triclinic CuZnP2O7 (P-1, triclinic), absolute temperature 600 K; r2SCAN meta-GGA; lattice thermal conductivity: 2.5 W/(m K); isotopically pure lattice thermal conductivity: 2.5 W/(m K); lattice thermal conductivity in 100 nm grains: 2.1 W/(m K); lattice thermal diffusivity: 0.78 mm²/s; isochoric heat capacity: 3.20 MJ/(m³ K); heat capacity weighted anharmonic linewidth percent of frequency: 4.3
trigonal BaCrAsO6 (P312, trigonal), absolute temperature 300 K; r²SCAN+U; lattice thermal conductivity (a): 5.8 W/(m K); lattice thermal conductivity (b): 5.8 W/(m K); lattice thermal conductivity (c): 3.0 W/(m K)
monoclinic Cu3AsSeS3 (Cm, monoclinic), absolute temperature 300 K; r2SCAN meta-GGA; lattice thermal conductivity (a): 4.5 W/(m K); lattice thermal conductivity (b): 3.9 W/(m K); lattice thermal conductivity (c): 4.0 W/(m K)
Sr2TeI2 (P-3m1), at 300 K; r²SCAN+rVV10; lattice thermal conductivity: 1.9 W/(m K); isotopically pure lattice thermal conductivity: 1.9 W/(m K); lattice thermal conductivity in 100 nm grains: 1.4 W/(m K); lattice thermal diffusivity: 2.0 mm²/s; isochoric heat capacity: 0.97 MJ/(m³ K); heat capacity weighted anharmonic linewidth percent of frequency: 1.4
trigonal ordered Cd0.2Zn0.8Te (P3m1, trigonal), absolute temperature 300 K; r²SCAN+rVV10; lattice thermal conductivity (a): 6.8 W/(m K); lattice thermal conductivity (b): 6.8 W/(m K); lattice thermal conductivity (c): 4.0 W/(m K)
rhombohedral scandium indium sulfide (ScIn3S6) (R3, rhombohedral), absolute temperature 600 K; r2SCAN meta-GGA; lattice thermal conductivity: 1.5 W/(m K); isotopically pure lattice thermal conductivity: 1.5 W/(m K); lattice thermal conductivity in 100 nm grains: 1.1 W/(m K); lattice thermal diffusivity: 0.80 mm²/s; isochoric heat capacity: 1.84 MJ/(m³ K); heat capacity weighted anharmonic linewidth percent of frequency: 6.5
Sc2GeO5 (C2/c), at 600 K; r2SCAN meta-GGA; lattice thermal conductivity (a): 5.0 W/(m K); lattice thermal conductivity (b): 4.8 W/(m K); lattice thermal conductivity (c): 4.8 W/(m K)
orthorhombic sodium cadmium antimonide (NaCdSb) (Pnma, orthorhombic), absolute temperature 300 K; r²SCAN+rVV10; lattice thermal conductivity (a): 0.73 W/(m K); lattice thermal conductivity (b): 1.1 W/(m K); lattice thermal conductivity (c): 1.3 W/(m K)
ZnGa2GeN4 (I-42m), at 600 K; r2SCAN meta-GGA; lattice thermal conductivity: 37 W/(m K); isotopically pure lattice thermal conductivity: 38 W/(m K); lattice thermal conductivity in 100 nm grains: 17 W/(m K); lattice thermal diffusivity: 11 mm²/s; isochoric heat capacity: 3.30 MJ/(m³ K); heat capacity weighted anharmonic linewidth percent of frequency: 0.92
Td-WTe2, absolute temperature 600 K; r²SCAN+rVV10; lattice thermal conductivity (a): 5.7 W/(m K); lattice thermal conductivity (b): 7.3 W/(m K); lattice thermal conductivity (c): 0.61 W/(m K)
orthorhombic BaSeS3 (Pnma, orthorhombic), absolute temperature 600 K; r²SCAN+rVV10; lattice thermal conductivity: 0.67 W/(m K); isotopically pure lattice thermal conductivity: 0.67 W/(m K); lattice thermal conductivity in 100 nm grains: 0.60 W/(m K); lattice thermal diffusivity: 0.43 mm²/s; isochoric heat capacity: 1.54 MJ/(m³ K); heat capacity weighted anharmonic linewidth percent of frequency: 8.0
γ''-NbNi3, absolute temperature 600 K; r2SCAN meta-GGA (remark: metallic, and in good metals electrons carry most of the heat; by r2SCAN, their part is 66 W/(m K) at 300 K; the lattice part leaves out scattering by electrons, so may be too high); lattice thermal conductivity (a): 10 W/(m K); lattice thermal conductivity (b): 10 W/(m K); lattice thermal conductivity (c): 9.6 W/(m K)